monoclinic GaCo (C2/m, no. 12)
functional: DFT-r2SCAN
resistivity times mean free path along worst axis: 60.9 ×10⁻¹⁶ Ω m²

tetragonal In4Au3RhSr2 (P-4m2, no. 115)
functional: DFT-r2SCAN
resistivity times mean free path along worst axis: 46.3 ×10⁻¹⁶ Ω m²

orthorhombic RhNi6V (Amm2, no. 38)
functional: DFT-r2SCAN
resistivity times mean free path along worst axis: 10.9 ×10⁻¹⁶ Ω m²
spin polarisation of current: -3 %

monoclinic AuRhBa6 (C2/m, no. 12)
functional: r²SCAN+rVV10
resistivity times mean free path along worst axis: 64.9 ×10⁻¹⁶ Ω m²

Rh2SnSi (Pmmn)
functional: DFT-r2SCAN
resistivity times mean free path along worst axis: 22.8 ×10⁻¹⁶ Ω m²

ZrAuInGa (Pmmm)
functional: DFT-r2SCAN
resistivity times mean free path along worst axis: 25.4 ×10⁻¹⁶ Ω m²

tetragonal PtRh4La2Sb3 (P-4m2, no. 115)
functional: DFT-r2SCAN
resistivity times mean free path along worst axis: 40.5 ×10⁻¹⁶ Ω m²

tetragonal AlAgSc2 (P4/mmm, no. 123)
functional: DFT-r2SCAN
resistivity times mean free path along worst axis: 17.8 ×10⁻¹⁶ Ω m²